First-principles data

According to r2SCAN+rVV10, a gain peak (mostly the O-H stretch of hydrogen-bonded OH bonded to Si; the higher in wavenumber of 2 such) in the infrared difference spectrum (after less before, reacting groups only, field normal to the surface, 20 cm-1 line width) of the step Hf-O-H* + AlMe3 → Hf-O-AlMe2* + CH4 (earlier: HfCl4 binds at O-H and loses Cl as HCl, then H2O replaces the grafted group's Cl with OH, releasing HCl (three times)) on hydroxylated (101) face of α-cristobalite SiO$_{2}$ with 4.9 OH nm⁻² present as single silanols (1.6 nm² surface cell) (remark: such values missed their lab check in r2SCAN+rVV10; the product may have lower forms) has an ω$_{harm}$ of 3535 cm^-1.